According to r²SCAN molecular dynamics, one impact of a neutral 8 eV He atom on W(100) without adsorbates (incident along the normal, on a line that passes 1.45 Å from W at the top and 1.70 Å from W at the top, slab at 0 K) (remark: one trajectory, not a mean) has a greatest depth of the He (below the host's highest atom, negative above it) of 0.10 Å, a closest approach of the projectile to any W atom of 1.48 Å and a greatest recoil energy of any of the slab's W atoms of 0.23 eV.